First-principles data

Crystal	Case	Theory	Theoretical HOMO-LUMO energy gap ΔE_HL [eV]
Ti4AlN3 MAX phase	copper atom occupying a titanium lattice site (6-fold site), 4.17% Cu doping	HSE06	0.000